Computed values

Compound; Symmetry; Theory; Remark; Result
MgMo2N4Zn; P-3m1; EV93; -; directionally averaged hole effective mass (harmonic mean) 0.687 m_0
Hg3I3N; Pm; mTASK; doubtful; directionally averaged hole effective mass (harmonic mean) 0.981 m_0
KB2NbO6; R-3; TASK; doubtful; directionally averaged hole effective mass (harmonic mean) 3.674 m_0
B5GaP6; P31m; PBEsol+D3; -; "directionally averaged hole effective mass (harmonic mean) 0.338 m_0; ΔE_mix vs. P63mc GaP and P63mc BP 102.6 meV/atom"
AgCuS4SiZn; I-4; DFT (PBEsol); -; "directionally averaged hole effective mass (harmonic mean) 0.455 m_0; VRH shear modulus G 28.40 GPa; isotropic Young's modulus in the Voigt–Reuss–Hill (VRH) scheme 76.44 GPa; elastic constant C11 106.7 GPa; elastic constant C12 69.67 GPa"
silver zinc tin sulfide; Pc; AK13; -; directionally averaged hole effective mass (harmonic mean) 0.756 m_0
BaCl4Sr; R-3m; rev-vdW-DF2; -; "directionally averaged hole effective mass (harmonic mean) 1.228 m_0; VRH shear modulus G 12.82 GPa; isotropic Young's modulus in the Voigt–Reuss–Hill (VRH) scheme 34.18 GPa; elastic constant C11 49.53 GPa; elastic constant C12 25.13 GPa; elastic constant C13 27.61 GPa"
CsSrCO3F; P-6m2; vdW-DF2; doubtful; directionally averaged hole effective mass (harmonic mean) 2.232 m_0
Br4Cs3Fr; Cmmm; TM; doubtful; directionally averaged hole effective mass (harmonic mean) 1.628 m_0
As4Mg3Na2Rb2Zn; Fmm2; mBJ; doubtful; directionally averaged hole effective mass (harmonic mean) 0.699 m_0
PtS3Se3Sn2; P1; r2SCAN+rVV10; -; "directionally averaged hole effective mass (harmonic mean) 0.489 m_0; highest Γ-point phonon frequency of the simulation cell 318.6 cm-1; ΔE_mix vs. P-31m Sn2PtSe6 and P-31m Sn2PtS6 3.280 meV/atom"
Al3B2As5; Imm2; TM; -; directionally averaged hole effective mass (harmonic mean) 0.236 m_0
BaCaO6SnTi; F-43m; MS2; doubtful; directionally averaged hole effective mass (harmonic mean) 1.129 m_0
ClLi4N; R-3m; DFT (PBEsol); doubtful; directionally averaged hole effective mass (harmonic mean) 0.967 m_0
strontium hexafluoroplumbate; R-3; WC; doubtful; directionally averaged hole effective mass (harmonic mean) 5.394 m_0
GeMg2PSb3Si; P1; HSE06 hybrid DFT; -; "directionally averaged hole effective mass (harmonic mean) 0.216 m_0; VRH shear modulus G 24.84 GPa; isotropic Young's modulus in the Voigt–Reuss–Hill (VRH) scheme 64.34 GPa; highest Γ-point phonon frequency of the simulation cell 436.7 cm-1; ΔE_mix vs. C2 Mg2Si2PSb3 and C2 Mg2Ge2PSb3 -0.484 meV/atom; polycrystalline Poisson's ratio ν (Hill average) 0.295"
AgK4RbSb2; R-3m; r2SCAN meta-GGA; -; directionally averaged hole effective mass (harmonic mean) 0.882 m_0
AuRbSe2; P4/mbm; DFT (PBEsol); -; "directionally averaged hole effective mass (harmonic mean) 4.201 m_0; VRH shear modulus G 11.34 GPa; isotropic Young's modulus in the Voigt–Reuss–Hill (VRH) scheme 29.15 GPa; elastic constant C11 28.34 GPa; elastic constant C12 13.47 GPa; elastic constant C13 12.85 GPa"
AlAs3GaIn; Imm2; r2SCAN meta-GGA; -; directionally averaged hole effective mass (harmonic mean) 0.163 m_0
NbVO5; P4/nmm; DFT (PBEsol); doubtful; directionally averaged hole effective mass (harmonic mean) 2.042 m_0
ScSbF6; C2/m; r2SCAN meta-GGA; doubtful; directionally averaged hole effective mass (harmonic mean) 0.944 m_0
I2LiTl; Cmcm; DFT (PBEsol); -; directionally averaged hole effective mass (harmonic mean) 0.475 m_0
Cs2SnBr3ClI2; Fmm2; r2SCAN meta-GGA; doubtful; directionally averaged hole effective mass (harmonic mean) 1.022 m_0
BaSbBiO6; P312; r2SCAN meta-GGA; doubtful; directionally averaged hole effective mass (harmonic mean) 5.186 m_0